Task: estimate the SCAN result for the Vac(W)× defect in ReO3-type tungsten trioxide (32-atom cell, W-rich) (remark: doubtful: it includes the strain energy of another functional's geometry).
Answer: formation enthalpy 19.02 eV

Task: estimate the rev-vdW-DF2 result for the Vac(As)× defect in ordered Ga0.75Al0.25As0.25Sb0.75 [R3m] (32-atom cell, from the pure elements) (remark: doubtful: it includes the strain energy of another functional's geometry).
Answer: formation enthalpy 2.34 eV

Task: estimate the r²SCAN result for a neutral O interstitial in ZrTaB4 [P6/mmm] (24-atom cell, from the pure elements) (remark: doubtful: it includes the strain energy of another functional's geometry).
Answer: formation enthalpy 2.02 eV

Q: What does PBE+D3(BJ) give for the Vac(N)× defect (next to 4 Al) in GaAl2N3 [Cmc21] (24-atom cell, from the pure elements) (remark: doubtful: it includes the strain energy of another functional's geometry)?
A: The formation enthalpy is 6.02 eV.

Q: What does PET-OMat-S (machine-learned potential) give for the Vac(Sc)× defect in ordered Sc0.5In0.5N [R-3m] (under -2% of biaxial strain in the (0001) plane ({111} on the underlying cubic axes), 28-atom cell, from the pure elements)?
A: The formation enthalpy is 8.20 eV.

Q: What does PBEsol give for the Mg(Te)× defect in ordered Mg0.5Hg0.5Se0.5Te0.5 [R3m] (28-atom cell, from the pure elements)?
A: The formation enthalpy is 1.07 eV.

Q: What does PBEsol give for a neutral Ca vacancy in antiperovskite Ca3SnO [Pm-3m] (35-atom cell, from the pure elements)?
A: The formation enthalpy is 2.34 eV.

Task: estimate the MACE-MPA-0 (machine-learned potential) result for the Vac(O)× defect (site 1 of 2) in BaO2 (barium peroxide) [Pnma] (24-atom cell, O-rich).
Answer: formation enthalpy 0.99 eV

Q: What does WC give for the Vac(Te)× defect in ordered InTe0.25Se0.5S0.25 [P3m1] (32-atom cell, from the pure elements) (remark: doubtful: it includes the strain energy of another functional's geometry)?
A: The formation enthalpy is 1.46 eV.

Task: estimate the r²SCAN result for the Vac(Ti)× defect in TiNb2TaC4 [P2/m] (32-atom cell, from the pure elements).
Answer: formation enthalpy 5.74 eV

Q: What does MACE-MPA-0 (machine-learned potential) give for the Vac(Ge)× defect (next to 2 Ge and 2 Si) in ordered Si0.5Ge0.4Sn0.1 [Imm2] (50-atom cell, from the pure elements)?
A: The formation enthalpy is 2.16 eV.

Task: estimate the PBEsol result for the Vac(Ga)× defect in ordered Al0.75Ga0.25N [Pm-3m] (32-atom cell, from the pure elements).
Answer: formation enthalpy 4.65 eV

Q: What does r²SCAN give for the Vac(Ge)× defect in GeSi2N4 [Imma] (56-atom cell, from the pure elements)?
A: The formation enthalpy is 6.77 eV.

Task: estimate the PET-MAD-S 1.6 (machine-learned potential) result for the Ta(Ti)× defect (next to 12 Al) in Ti2TaAl5 [P4/mmm] (32-atom cell, from the pure elements).
Answer: formation enthalpy 0.69 eV

Task: estimate the PET-OMAD-S (machine-learned potential) result for the Vac(Te)× defect (site 2 of 3) in monoclinic niobium ditelluride [C2/m] (27-atom cell, Nb-rich).
Answer: formation enthalpy 1.19 eV

Task: estimate the MACE-MPA-0 (machine-learned potential) result for the Ge(i)× defect in Ga2Al2GeO8 [C2/m] (26-atom cell, from the pure elements).
Answer: formation enthalpy 3.79 eV

Task: estimate the PBE result for the Vac(S)× defect (site 4 of 6) in ordered Hg0.5Zn0.5S [Cm] (36-atom cell, from the pure elements).
Answer: formation enthalpy 1.40 eV

Task: estimate the PBE result for the Si(i)× defect in BaSc4Si3 [P4/mmm] (32-atom cell, from the pure elements).
Answer: formation enthalpy -1.25 eV

Q: What does PBE+D3(BJ) give for the Pt(i)× defect in ordered PtS0.4Se1.6 [P-3m1] (45-atom cell, from the pure elements)?
A: The formation enthalpy is 1.75 eV.

Q: What does MACE-MPA-0 (machine-learned potential) give for the Al(Zn)× defect (site 1 of 2) in ordered ZnGa0.5Al1.5O4 [P1] (28-atom cell, from the pure elements)?
A: The formation enthalpy is -3.04 eV.

Task: estimate the PBEsol result for the In(Sc)× defect (site 2 of 2) in ordered Sc0.8In0.2N [R-3m] (30-atom cell, from the pure elements).
Answer: formation enthalpy 4.78 eV

Q: What does MACE-MPA-0 (machine-learned potential) give for the Vac(Mo)× defect in Mo3C2P [R32] (24-atom cell, from the pure elements)?
A: The formation enthalpy is 2.73 eV.

Q: What does PBE give for a neutral Se-on-Ge antisite (next to 1 S and 2 Se) in a sheet of Ge2SSe (32-atom cell, from the pure elements) (remark: doubtful)?
A: The formation enthalpy is 1.53 eV.

Task: estimate the PBE+rVV10L result for the Vac(In)× defect (next to 1 In and 3 Se) in ordered InSe0.5S0.5 [R3m] (28-atom cell, from the pure elements) (remark: doubtful: it includes the strain energy of another functional's geometry).
Answer: formation enthalpy 2.35 eV